Calculated properties

According to r²SCAN+rVV10, AlN (wurtzite), Zn content 16.7% and Hf content 16.7% of cation sites ((0001) film at -1% biaxial strain, one quasi-random Al32Zn8Hf8N48 cell, uniform polarization reversal through the layered hexagonal structure) has a mean travel of the anions relative to the cations of 1.196 Å and an effective charge of an anion over its travel of -2.94 e.